{"formula": "CaB2C2", "sg": "P4/mbm", "case": "(001) slab", "xc": "r2SCAN meta-GGA", "work function φ [eV]": 1.64}
{"formula": "Ca3LaFe8As8", "sg": "P4/mmm", "case": "(001) slab", "xc": "r2SCAN meta-GGA", "work function φ [eV]": 1.75}
{"formula": "WSi", "sg": "Pnma", "case": "(011) slab", "xc": "r2SCAN meta-GGA", "work function φ [eV]": 4.69}
{"formula": "Zr5W3Re4Si6", "sg": "Amm2", "case": "(010) surface", "xc": "r2SCAN meta-GGA", "work function φ [eV]": 3.94}
{"formula": "Nd2Ni2In", "sg": "Immm", "case": "(011) slab, treated as non-magnetic", "xc": "r2SCAN meta-GGA", "work function φ [eV]": 2.69}
{"formula": "Li3Nb4O8", "sg": "P-3m1", "case": "(0001) slab", "xc": "r2SCAN meta-GGA", "work function φ [eV]": 7.00}
{"formula": "Ba2ScIrO3", "sg": "Cmcm", "case": "(130) slab", "xc": "r2SCAN meta-GGA", "work function φ [eV]": 2.57}
{"formula": "Sm6Os5Be7", "sg": "P63/mcm", "case": "(30-32) slab", "xc": "r2SCAN meta-GGA", "work function φ [eV]": 3.15}